DFT results

We ran HSE06 on ST12 Ge(001) surface (7.2 Å film, hydrogen-capped) and found that its ionisation energy is 5.6 eV.
We ran HSE06@PBE on a neutral As-on-Al antisite in zinc-blende AlAs [F-43m] (32-atom cell) and found that its theoretical max. energy gap near E_F is 0.765 eV and its theoretical HOMO-LUMO energy gap ΔE_HL is 0.765 eV. Measurements on undoped AlAs (zincblende, F-43m) find a band gap of 2.13 eV (300 K).
When a neutral O interstitial defect (O(i)) in delta-MoN [P6_3mc] (32-atom cell, Mo-rich) is calculated with PBEsol, the formation enthalpy is 4.3 eV.
We ran PW91 on AgS(010) surface [C2/c] (8.5 Å film) and found that its surface energy is 0.7 J/m2.
When IrCoSi2 [P2_1] is calculated with MACE-MPA-0 (machine-learned potential), the modulus of rigidity (Hill average) is 109.0 GPa, the VRH-averaged elastic modulus E is 287.9 GPa, the Poisson's ratio ν_H in the Hill approximation is 0.321, the longitudinal sound velocity v_l (polycrystalline) is 6.263 km s⁻¹, the polycrystalline shear wave velocity is 3.217 km s⁻¹ and the Θ_D (elastic) is 467.1 K.
We ran PBEsol on HfGeO4(001) surface [I4_1/a] (7.9 Å film) and found that its surface energy is 1.2 J/m2.
We ran r2SCAN on the (100) surface of Y2AlSi2 [Immm] (4.1 Å film) and found that its WF is 3.5 eV.
We ran PET-OMAD-S (machine-learned potential) on L12 Ag3In(111) surface (9.8 Å film) and found that its surface energy is 0.8 J/m2.
When InAgTe2(100) surface [P-42_1m] (3.7 Å film) is calculated with PBEsol, the ionisation energy is 4.9 eV.
We ran PBEsol on a neutral Zr vacancy defect (Vac(Zr)) (next to 2 S and 4 Se) in a sheet of ZrSSe (36-atom cell) and found that its theoretical max. energy gap near E_F is 0.715 eV and its theoretical HOMO-LUMO energy gap ΔE_HL is 0.715 eV.
We ran PBE on an Ag substitutional on Ni (Ag(Ni)) in Ru2Ni [P-3m1] (25% Ag) and found that its D(E) averaged from about 0.4 eV below to about 0.4 eV above E_F is 1.207 states/eV per atom.
We ran PBE on the (010) surface of Mg2ZnSi3N6 [Cm] (9.2 Å film) and found that its avg. NN distance r_NN is 1.775 angstrom, its height difference between the highest and lowest nuclei in the film is 8.479 angstrom and its shortest interatomic distance is 1.637 angstrom.
We ran PET-MAD-S 1.6 (machine-learned potential) on WMoC [I-4m2] (remark: without LO-TO splitting) and found that its highest optical phonon frequency at Γ is 714 1/cm.
When the (010) surface of SnSi5 [Imm2] (11.9 Å film, hydrogen-capped) is calculated with LDA, the electron affinity χ is 3.8 eV.
When HfZrS2Se2 [P3m1] (under +1% of biaxial strain in the (0001) plane) is calculated with HSE03, the theoretical max. energy gap near E_F is 1.051 eV and the theoretical HOMO-LUMO energy gap ΔE_HL is 1.051 eV.
We ran PET-OMAD-S (machine-learned potential) on In4AlP5(100) surface [I-4] (18.5 Å film) and found that its surface energy is 1.0 J/m2.
We ran r2SCAN on the (10-10) surface of beta-Sn3N4 [P63/m] (7.6 Å film) and found that its surface energy is 1.5 J/m2.
When BaSr3Sn4O12 [P-42m] is calculated with PBE (remark: doubtful: the cell and its end members may not have kept one structure), the excess enthalpy over a mechanical mixture of I4/mcm SrSnO3 and I4/mcm BaSnO3 is 5.347 meV/atom.
When CSi2 [C2/m] is calculated with non-SCC DFTB (tight binding), the mean atomic volume is 15 Å³/atom.
We ran LDA on a neutral Zn-on-In antisite in ScZnInO4 [R3m] (28-atom cell) (remark: doubtful: the moment doesn't fit the electron count, so bands are partly filled on this k-mesh) and found that its total spin moment m_s of the cell is 0.856 μ_B and its largest single-site spin moment (m_max) is 0.097 μ_B.
We ran revTPSS on a neutral Al vacancy defect (Vac(Al)) (next to 4 As) in Al3As2Sb [I-4m2] (54-atom cell) (remark: doubtful: the moment doesn't fit the electron count, so bands are partly filled on this k-mesh) and found that its total spin moment m_s of the cell is 1.25 μ_B and its largest single-site spin moment (m_max) is 0.114 μ_B.
When Ti4PdPt3SnSi3 [R3m] is calculated with rSCAN, the electron effective mass m* is 0.78 m_e.
We ran PBEsol on TiSi4C5 [R3m] and found that its unit cell dimension a is 3.118 angstrom, its unit-cell parameter c is 38.62 angstrom, its theoretical density is 3.375 g/cm^3, its avg. NN distance r_NN is 1.902 angstrom and its average distance between Ti and its 4 nearest neighbours is 1.996 angstrom.
We ran HSE06@PBE on Ge2SnSiO8 [Immm] and found that its theoretical bandgap is 3.8 eV.